Simulation summary

Task: estimate the r²SCAN result for TmNi2P2 in I4/mmm.
Answer: net magnetic moment 0.31 μB per atom

Task: estimate the r²SCAN result for a (110)-oriented Co5MnTi4 surface in P4/mmm (6.2 Å thick) (remark: doubtful).
Answer: net magnetic moment 0.63 μB per atom

Q: What does r²SCAN give for a slab cut parallel to the (10-10) plane of NiTi6As2 (around 12 Å in thickness, indices relative to the ordered structure's axes)?
A: The net magnetic moment is 0.22 μB per atom.

Q: What does PBEsol give for a slab cut parallel to the (001) plane of YS (~11 Å thick, outermost Y replaced by Gd)?
A: The net magnetic moment is 1.73 μB per atom.

Q: What does r²SCAN give for a (110)-oriented Al3NiCoRh surface in P4mm (8.2 Å thick)?
A: The net magnetic moment is 0.06 μB per atom.

Task: estimate the r²SCAN-L result for NpS2 in P4/nmm.
Answer: net magnetic moment 1.20 μB per atom

Q: What does r²SCAN give for a (100)-oriented Ga3V surface in I4/mmm (3.7 Å thick)?
A: The net magnetic moment is 0.65 μB per atom.

Q: What does PBEsol give for a (101)-oriented RhFe4Zr5 surface in P4/mmm (6.2 Å thick)?
A: The net magnetic moment is 0.46 μB per atom.